First-principles data

According to DFT (PBEsol), the (100) surface of TaWO4 in Cmmm (3.5 Å film) has a surface energy of 1.38 J/m2. According to DFT (PBEsol), Zr4CN3 in C2/m has a cell volume per atom of 12.0 Å^3/atom.